Compound	Space group	Functional	Stiffness matrix element C44 [GPa]
Cu2 S4 Ti1 Zn1	I-42m	PET-MAD-S 1.6 (machine-learned potential)	27.80